{"compound": "a shorted capacitor of tetragonal (P4mm) PbTiO3 (001) between Pt(001) electrodes", "system": "17 cation planes thick, ending in PbO, at -1% biaxial strain, fcc Pt strained to fit the film, abrupt single-domain model, at the interface that the polarization points away from", "method": "r²SCAN+rVV10", "remark": "not checked against measurements", "areal density of contacts from the film's O to the electrode's Pt [per nm²]": 6.8, "shortest length of contacts from the film's O to the electrode's Pt [Å]": 1.98, "mean length of contacts from the film's O to the electrode's Pt [Å]": 1.98, "areal density of contacts from the film's Pb to the electrode's Pt [per nm²]": 6.8, "shortest length of contacts from the film's Pb to the electrode's Pt [Å]": 2.77, "mean length of contacts from the film's Pb to the electrode's Pt [Å]": 2.77}
{"compound": "beta-Si3N4", "space_group": "P63/m", "system": "Al on Si's site next to interstitial H, charge -1, spin 1/2, about Cs symmetry, nucleus: N with 3 Si at 1.74 Å, 2.51 Å from the atom with the most spin", "method": "PBEsol on HSE06 geometries", "remark": "this charge is never the stable one", "isotropic ¹⁴N hyperfine coupling a [MHz]": 3.71, "axial ¹⁴N hyperfine coupling b (A∥ = a + 2b) [MHz]": 2.40, "quadrupole coupling eQVzz/h of ¹⁴N [MHz]": -2.17, "net spin on the atom (in its Voronoi cell) [electrons]": 0.041}